[GGA-PBEsol] tetragonal MgCdZn2S4 (space group No. 121): harmonic mean of the directional hole effective masses = 0.427 m_e, Hill-averaged shear modulus GH = 24.24 GPa, VRH Young's modulus = 65.01 GPa, C11 = 85.12 GPa, C12 = 58.18 GPa, C13 = 58.61 GPa
[r2SCAN+D3(BJ)] trigonal TaRe3S4Se4 (space group No. 156) (remark: doubtful): volume = 19.6 Å^3/atom